First-principles data

Na5Co2F12 (space group P1); HSE06; HSE06 band gap 2.67 eV
CaCrP (space group P4/nmm); HSE06; HSE06 band gap 0.10 eV
CoMnF4 (space group I4_1md); HSE06; HSE06 band gap 4.60 eV
Y4Sn3 (space group I-43d); HSE06; HSE06 band gap 0.00 eV
Li2MnSiO4 (space group P1); HSE06; HSE06 band gap 4.73 eV
CuFeCl6 (space group R3); HSE06; HSE06 band gap 1.79 eV
VReBr6 (space group P-31m); HSE06; HSE06 band gap 1.34 eV
GaCrSe3 (space group P-3m1); HSE06; HSE06 band gap 0.56 eV
NiMn2Cr2Se6 (space group R-3); HSE06; HSE06 band gap 0.95 eV
LiMgMn2S4 (space group I-4); HSE06; HSE06 band gap 0.00 eV
Cs2AgF6 (space group Cmc2_1); HSE06; HSE06 band gap 2.22 eV
KLa2Cu2As3 (space group R3m); HSE06; HSE06 band gap 0.00 eV